crystal, symmetry, system, method, remark, E_vac − E_VBM [eV]
Cr₂F₃Cl₃, #146, "2D sheet, number of layers: 2", rev-vdW-DF2, doubtful, 5.71
rhombohedral Bi, R-3m, "(0001) surface, 3.8 Å film", GGA-PBEsol, -, 4.71
Cs₂NiO₂(110) surface, #139, 12.3 Å thick, GGA-PBE, -, 3.47
MgHgO₂(112̄0) surface, #156, 5.1 Å thick, GGA-PBEsol, -, 5.81
MgZnO₂(101̄0) surface, #166, 5.2 Å thick, GGA-PBEsol, -, 4.09
InSc₂BN₄(010) surface, #8, 8.6 Å thick, r2SCAN meta-GGA, "doubtful: the cells may differ in a second way, such as a distortion that only some of them made, so their differences needn't come from the stated change", 4.12
α-cristobalite GeO₂(001) surface, -, 7.2 Å thick, r2SCAN meta-GGA, -, 8.32
Mo3WSe6Te2, -, sheet, r2SCAN meta-GGA, doubtful, 5.10